Simulation summary

We ran DFT-PBE on the (11-20) Cd₃SeTe₂ surface (P3m1) (slab thickness = 9.2 Å) and found that its E_surf is 0.19 J m-2.

When the (001) surface of rutile HfO2 (P42/mnm) (9.6 Å film) is calculated with DFT-PBE (remark: doubtful: it includes the strain energy of another functional's geometry), the E_surf is 1.70 J m-2.

When the (11-20) hexagonal Y₂O₂S surface (P-3m1) (slab thickness = 3.8 Å) is calculated with DFT-PBEsol, the E_surf is 1.16 J m-2.

We ran revPBE on the (11-20) SrPtAs surface (P6₃/mmc) (slab thickness = 4.3 Å) (remark: doubtful: it includes the strain energy of another functional's geometry) and found that its E_surf is 0.70 J m-2.

When the (11-20) In₂GaAlP₄ surface (P3m1) (slab thickness = 4.0 Å) is calculated with PET-MAD-S 1.6+D3(BJ) (machine-learned potential), the E_surf is 0.73 J m-2.

When the (10-10) surface of MnNbP2 (P-3m1) (8.6 Å film) is calculated with DFT-PBE, the E_surf is 1.41 J m-2.

We ran DFT (LDA) on the (100) Sc₄AlN₅ surface (C2/m) (slab thickness = 18.2 Å) (remark: doubtful: it includes the strain energy of another functional's geometry) and found that its E_surf is 3.68 J m-2.

When a (111) slab of blue gold (AuIn₂) (slab thickness = 15.1 Å) is calculated with DFT-PBEsol, the E_surf is 0.66 J m-2.

We ran DFT-PBEsol on the (11-20) surface of GeSi2C2Sn (P3m1) (5.2 Å film) and found that its E_surf is 1.10 J m-2.

We ran MACE-MPA-0 (machine-learned potential) on the (001) MgHg₂ surface (C2/m) (slab thickness = 20.3 Å) (remark: doubtful: the cells may differ in a second way, such as a distortion that only some of them made, so their differences needn't come from the stated change) and found that its E_surf is 0.43 J m-2.

Measurements on Ga (Cmce) find a mean surface energy of 0.77 J/m² (293 K). When the (001) Ga surface (Cmce) (slab thickness = 11.2 Å) is calculated with rSCAN (remark: doubtful: it includes the strain energy of another functional's geometry), the E_surf is 0.72 J m-2.

When the (100) Co₄Pt₂Ni surface (C2/m) (slab thickness = 4.2 Å) is calculated with MACE-MPA-0 (machine-learned potential), the E_surf is 2.14 J m-2.

We ran CHGNet 0.3.0 (machine-learned potential) on the (110) RuFe surface (Pm-3m) (slab thickness = 6.3 Å) and found that its E_surf is 1.20 J m-2.

We ran MACE-MPA-0 (machine-learned potential) on the (110) cubic AlP surface (slab thickness = 9.6 Å) and found that its E_surf is 0.86 J m-2.

When the (11-20) In₂GaPAs₂ surface (P3m1) (slab thickness = 6.3 Å) is calculated with DFT-PBE, the E_surf is 0.53 J m-2.

When the (010) InGaSb₂ surface (Cm) (slab thickness = 5.7 Å) is calculated with PET-OMat-S (machine-learned potential), the E_surf is 0.16 J m-2.

When the (110) Ta₃Mo₃N₄ surface (P4mm) (slab thickness = 8.6 Å) is calculated with PET-OMat-S (machine-learned potential), the E_surf is 1.80 J m-2.

When the (110) RuCuAl₂ surface (P4/mmm) (slab thickness = 10.7 Å) is calculated with DFT (LDA), the E_surf is 1.92 J m-2.

When the (100) surface of IrCo6 (C2/m) (8.2 Å film) is calculated with MACE-MPA-0 (machine-learned potential), the E_surf is 2.32 J m-2.

When the (010) surface of Ca2GaSn (Amm2) (4.5 Å film) is calculated with DFT-PBE (remark: doubtful: it includes the strain energy of another functional's geometry), the E_surf is 0.76 J m-2.

When the (10-10) C14 TaCo₂ surface (P6₃/mmc) (slab thickness = 12.2 Å) is calculated with EAM (force field), the E_surf is 2.35 J m-2.

We ran DFT-PBEsol on the (010) marcasite FeTe₂ surface (Pnnm) (slab thickness = 9.2 Å) and found that its E_surf is 1.08 J m-2.

We ran DFT-PBE on the (110) surface of NbRu2Al (Fm-3m) (6.6 Å film) and found that its E_surf is 2.52 J m-2.

We ran DFT-PBEsol on the (100) surface of C49 TiSi2 (Cmcm) (7.0 Å film) and found that its E_surf is 2.22 J m-2.

We ran MACE-MPA-0 (machine-learned potential) on the (001) CoFe surface (Imma) (slab thickness = 8.1 Å) and found that its E_surf is 2.30 J m-2.

We ran PET-OMat-S (machine-learned potential) on the (10-10) surface of AuCuSn2 (P-3m1) (7.3 Å film) and found that its E_surf is 0.60 J m-2.

We ran PET-MAD-S 1.6 (machine-learned potential) on the (010) surface of HfTiN2 (C2/m) (7.7 Å film) and found that its E_surf is 3.01 J m-2.

When the (100) LaScSb surface (I4/mmm) (slab thickness = 4.5 Å) is calculated with DFT-PBEsol, the E_surf is 1.09 J m-2.

When the (110) Mg₂SSe surface (P4/mmm) (slab thickness = 13.3 Å) is calculated with DFT-PBEsol, the E_surf is 0.41 J m-2.

We ran PBE+D3(BJ) on the (10-10) hexagonal CdS surface (slab thickness = 3.6 Å) and found that its E_surf is 0.43 J m-2.

We ran SevenNet-l3i5 (machine-learned potential) on the (10-10) HfTaC₂ surface (R-3m) (slab thickness = 5.5 Å) and found that its E_surf is 3.47 J m-2.

In experiments on TaC (phase not stated), the mean surface energy is 1.29 J/m² (1373 K). We ran WC on the (110) zinc-blende TaC surface (slab thickness = 8.5 Å) (remark: doubtful: it includes the strain energy of another functional's geometry) and found that its E_surf is 2.54 J m-2.